Calculated properties

At the optB88-vdW//rev-vdW-DF2 level, CH₂ adsorbed on the Rh(111) surface with 1.9 preadsorbed acetylacetonate ligands per nm² (1.57 nm² cell, acac: acetylacetonate) (remark: the same calculation in rev-vdW-DF2 missed its lab check on clean surfaces) shows an E_f (vs. CH₄(g), H₂(g)) of 0.86 eV.